A neutral titanium-on-copper antisite (9-fold site) in tetragonal MgTiCu$_{4}$ (P4/mmm, no. 123) (24-atom cell) was studied in r2SCAN meta-GGA (remark: doubtful), where its net spin moment of the cell equals 4.521 μB.
The (010) surface of InGaAl3P5 (Imm2) (7.8 Å film) was studied in optB88-vdW, where its electron affinity equals 4.3 eV.
tetragonal NbVRu$_{2}$ (P4/mmm, no. 123) was studied in PET-MAD-S 1.6 (machine-learned potential), where its bulk modulus equals 191 GPa.
Within SevenNet-0 (machine-learned potential), tetragonal Hf$_{2}$Ni$_{2}$Ga (P4/mbm, no. 127) (remark: without LO-TO splitting) is found to have a highest zone-center phonon frequency of 236 cm-1.
a (11$\bar{2}$0)-oriented rhombohedral Sc$_{2}$TeSe surface (R$\bar{3}$m, no. 166) (13.8 Å film) was studied in HSE06 hybrid DFT, where its density of states within about 0.2 eV of the Fermi level equals 0.423 states/eV per atom.
a (010)-oriented orthorhombic AgSbSe surface (Pnma, no. 62) (6.4 Å film) was studied in MS-B86bl, where its computed smallest direct gap equals 0.897 eV.
Within r2SCAN+SOC, a neutral Bi vacancy (12-fold site) in MgBi2 (C2/m) (36-atom cell) (remark: doubtful: the cells may differ in a second way, such as a distortion that only some of them made, so their differences needn't come from the stated change) is found to have a density of states within about 0.4 eV of the Fermi level of 0.386 states/eV per atom.
a (110)-oriented orthorhombic Mo$_{2}$RhNi surface (Pmmm, no. 47) (11.0 Å film) was studied in PET-OMat-S (machine-learned potential), where its surface energy equals 2.3 J/m2.
cubic ZrRhAs (F$\bar{4}$3m, no. 216) was studied in DFT (PBEsol), where its mean electron effective mass equals 0.31 m_e.
Within HSE06 hybrid DFT, monoclinic Mg$_{4}$SnSe$_{3}$Te$_{2}$ (Cm, no. 8) is found to have a median energy of the optical transitions of 4.427 eV.
Rb substituting for Cs in Cs2NaFeBr6 (I4/mmm) (1 in 6) was studied in r2SCAN meta-GGA (remark: not the ground state), where its substitution energy equals 0.3 eV.
Within HSE06 hybrid DFT, a (11$\bar{2}$0)-oriented hexagonal Na$_{2}$AgAuTe$_{2}$ surface (P$\bar{6}$m2, no. 187) (7.0 Å film) (remark: doubtful: it includes the strain energy of another functional's geometry) is found to have a surface energy of 0.3 J/m2.
Within Stillinger-Weber (force field), monoclinic Zn$_{6}$TeSe$_{5}$ (C2, no. 5) is found to have a bulk modulus of 90 GPa.
Within EAM (force field), orthorhombic TaW$_{2}$Mo (Imm2, no. 44) is found to have a volume of 16 Å³/atom.
A neutral palladium vacancy in hexagonal BaPd$_{2}$Ge (P6$_{3}$/mmc, no. 194) (32-atom cell) was studied in HSE06 hybrid DFT, where its density of states within about 0.4 eV of the Fermi level equals 0.486 states/eV per atom.
Within r2SCAN+D3(BJ)+SOC, a (11$\bar{2}$0)-oriented hexagonal SrCuGe surface (P$\bar{6}$m2, no. 187) (6.2 Å film) is found to have a density of states within about 0.2 eV of the Fermi level of 0.626 states/eV per atom.
Within HSE06 hybrid DFT, monoclinic Al$_{5}$As$_{2}$Sb$_{3}$ (Cm, no. 8) is found to have a computed widest gap near the Fermi level of 1.380 eV and a computed gap between filled and empty levels of 1.380 eV.
Within HSE06 hybrid DFT, a (110)-oriented orthorhombic TlCuZrSe$_{3}$ surface (Cmcm, no. 63) (3.7 Å film) is found to have a computed band gap of 0.9 eV.
A neutral titanium vacancy in trigonal Ti$_{2}$W (P$\bar{3}$m1, no. 164) (27-atom cell, Ti-rich) was studied in HSE06 hybrid DFT (remark: doubtful: it includes the strain energy of another functional's geometry), where its formation energy equals 2.9 eV.
An atomically thin sheet of monoclinic PdNb$_{2}$S$_{4}$Se$_{2}$ (C2/m, no. 12) (1 layer) was studied in DFT-LDA, where its work function equals 5.6 eV.
The (11-20) surface of BeZn3Se4 (R3m) (3.9 Å film) was studied in HISS (remark: doubtful: it includes the strain energy of another functional's geometry), where its surface energy equals 0.3 J/m2.
Within HSE06 hybrid DFT, Co2Ni3 (I4/mmm) is found to have a largest spin moment on one atom of 2.135 μB.
A neutral cobalt-on-molybdenum antisite in monoclinic TaMoCo$_{4}$ (C2/m, no. 12) (36-atom cell) was studied in DFT (PBEsol) (remark: doubtful: it relaxed to a cell whose proportions differ from the given one's by over 8%), where its density of states within about 0.4 eV of the Fermi level equals 1.427 states/eV per atom, its spin polarisation near the Fermi level equals -13.97 %, its net spin moment of the cell equals 9.089 μB and its largest spin moment on one atom equals 0.987 μB.
Within r2SCAN meta-GGA, a (100)-oriented tetragonal Fe$_{5}$Co$_{3}$ surface (I4/mmm, no. 139) (7.9 Å film) is found to have a mean distance to the nearest neighbour of 2.415 Å, a distance between the film's outermost nuclei of 6.278 Å and a shortest distance between two atoms of 2.377 Å.
The (11-20) surface of HfTi3As2P2 (P3m1) (8.9 Å film) was studied in DFT (PBEsol), where its work function equals 4.2 eV.
A substitutional scandium impurity at the indium site in rock-salt indium monoselenide (6.25% Sc) was studied in DFT-LDA (remark: doubtful: the k-mesh, or the interpolation on it, may be too coarse), where its density of states within about 0.4 eV of the Fermi level equals 0.410 states/eV per atom.
Within DFT (PBEsol), monoclinic BaSrRu$_{2}$Te$_{2}$O$_{12}$ (C2, no. 5) is found to have a net magnetic moment of 0.2 μB/atom.
Within HSE06+D3(BJ), a substitutional niobium impurity at the tantalum site (site 2 of 2) in trigonal Ta$_{2}$WMoSe$_{8}$ (P3m1, no. 156) (1 in 6) (remark: doubtful: it includes the strain energy of another functional's geometry) is found to have a substitution energy of -0.1 eV.
Within r2SCAN meta-GGA, a substitutional mercury impurity at the zinc site (site 2 of 3) in orthorhombic Sr$_{2}$Zn$_{4}$In$_{3}$Ge (C222, no. 21) (1 in 12) is found to have a density of states within about 0.4 eV of the Fermi level of 0.341 states/eV per atom.
A neutral La-on-Al antisite in Ca2LaAlN (P4/mmm) (30-atom cell) was studied in r2SCAN+rVV10, where its density of states within about 0.4 eV of the Fermi level equals 0.593 states/eV per atom.
Within r2SCAN+D3(BJ), a substitutional aluminum impurity at the bismuth site (site 2 of 2) in rhombohedral Bi$_{3}$Se$_{4}$ (R$\bar{3}$m, no. 166) (1 in 12) is found to have a lattice constant a of 4.239 Å, a lattice constant c of 38.16 Å, a mean distance from the doped site to its 6 nearest neighbours of 2.713 Å and a change in volume per atom of -2.772 %.
A substitutional tellurium impurity at the phosphorus site in tetragonal Ni$_{8}$In$_{2}$P (P4/mmm, no. 123) (1 in 4) was studied in HSE06 hybrid DFT, where its density of states within about 0.4 eV of the Fermi level equals 0.393 states/eV per atom.